Ag substituting for one Ru atom at a depth of 4.6 Å in Ru(10-10) by BEEF-vdW on rescaled rev-vdW-DF2 geometries (remark: the same calculation in rev-vdW-DF2 missed its lab check on pure metals) -> substitution energy (Ag taken from solid Ag, Ru returned to solid Ru) 1.82 eV
amorphous SiO2 with 4.1 OH per nm², gain peak (mostly the antisymmetric C-H stretch of CH3 bonded to N; the lower in wavenumber of 2 such) in the infrared difference spectrum (after less before, reacting groups only, field normal to the surface, 20 cm-1 line width) of the step O-H* + O-Hf(NEtMe)3* → (O)2Hf(NEtMe)2* + HNEtMe (earlier: Hf(NEtMe)4 binds at O-H and loses NEtMe as HNEtMe), 1.5 nm² cell by r2SCAN+rVV10 (remark: such values missed their lab check in r2SCAN+rVV10; one small patch, and a learned potential made the glass; the product may have lower forms) -> harmonic wavenumber 2992 cm-1
clean Si(001)-(2×1) with rebonded SB steps, reaction H2O(g) → OH* + H* (dissociative adsorption) at two neighbouring rebonded atoms at a step's foot (bare Si and bare Si), 4.73 nm² surface cell by transition-state theory on rev-vdW-DF2//r2SCAN+rVV10 (remark: r2SCAN+rVV10 missed its lab check on barriers; the steps were kept buckled, though a level form with spins is lower in some methods) -> log10 of the rate of crossing the barrier in s⁻¹ (from the gas at 1 Torr, per free site, 1000 °C) 4.8
H interstitial near the interfaces of a ZrO2/SiO2/Si(001) gate stack, 6.5 Å on the Si side of interface 1, the top Si(001) face under SiO2, coordinated by 2 Si at charge +1 and by 1 Si at charge -1 by TASK (remark: one site in one model; a metastable level in HSE06; its depth differs with its charge; the same calculation in HSE06 missed its lab check) -> transition level above valence band of Si (+1/0) 0.71 eV
the reaction SiH3N(C(CH3)(NCH(CH3)2))(CH(CH3)2)* → iPr-amd* + SiH3* on Si-terminated CoSi2(111), iPr-amd: N,N'-diisopropylacetamidinate by optB88-vdW//rev-vdW-DF2 (remark: not checked against measurements) -> reaction energy (each species adsorbed separately) -0.95 eV
TaF5(CO) → TaF5 + CO (gas phase) by ωB97M-V//ωB97X-D3(BJ) (remark: not checked against measurements) -> bond dissociation energy at 0 K 0.38 eV
the reaction C2H4* → 2 CH2* on N/Ti-terminated TiN(100) by RPBE//rev-vdW-DF2 (remark: the reactant is unbound in this method, so this means little) -> activation barrier from the adsorbed reactant 2.70 eV
Al(CH3)2Cl(ads) on RhAl(110) with Al/Rh termination by rev-vdW-DF2 -> shortest bond from adsorbate Al to surface Rh 2.52 Å, shortest bond from adsorbate Al to surface Al 2.84 Å, shortest bond from adsorbate C to surface Rh 2.25 Å, shortest bond from adsorbate Cl to surface Al 2.50 Å, longest Al-C bond length within the adsorbate 2.31 Å, Al-Cl bond length within the adsorbate 2.32 Å
the gas-phase reaction TiI4 + SiH4 → TiHI3 + SiH3I by ωB97M(2)//PBE0-D3(BJ) (remark: not checked against measurements) -> reaction enthalpy at 298 K 123.3 kJ/mol
Ba-doped anatase TiO2 with 1 Ba substituting for Ti and 1 oxygen vacancy per 16 formula units, space group P1, lowest-energy configuration sampled, fully relaxed at zero pressure, a ≤ b in the parent anatase frame, single domain, strain held fixed, 0 K by PBEsol (remark: the same calculation in r2SCAN+rVV10 missed its lab check; the anatase cell is partly reconstructed; functionals disagree on whether it's polar; seems to include a switch that may be irreversible; the cell is polar, so this may be a frozen ferroelectric's response) -> permittivity between fields of ±1 MV/cm (along a) 82.8, polarization induced by 1 MV/cm (along a, in the stiffer sense) 4.80 μC/cm², energy density stored at 1 MV/cm (along a, in the stiffer sense) 2.30 J/cm³, polarization induced by 1 MV/cm (along a, in the softer sense) 9.68 μC/cm², energy density stored at 1 MV/cm (along a, in the softer sense) 2.58 J/cm³
O-deficient orthorhombic Pca2_1 ZrO2 with uncompensated vacancies on 3.12% of the O sites, Zr32O62 cell relaxed to zero stress, spatially uniform P reversal passing through the tetragonal configuration by r2SCAN+rVV10 (remark: this method missed its lab check; real films switch at far lower fields) -> intrinsic coercive field from the path's steepest slope (forward) 11.2 MV/cm, intrinsic coercive field from the path's steepest slope (backward) 11.3 MV/cm
interstitial O in a non-crystalline In-Ga-Zn mixed oxide (In:Ga:Zn = 3:1:1 by moles of metal), at a site where it rests at charge 0 as a peroxide ion, with O bonded to Zn at 2.00 Å, In at 2.19 Å, In at 2.21 Å, and O bonded to In at 2.33 Å, In at 2.42 Å, Zn at 2.50 Å, In at 2.55 Å, Fermi level at the conduction band minimum, against ½O2 by r2SCAN (remark: a learned potential made the glass; not checked against measurements, and a related check on crystals missed; a single hole may be bound too weakly; one site in one model) -> formation energy (charge -1) 0.31 eV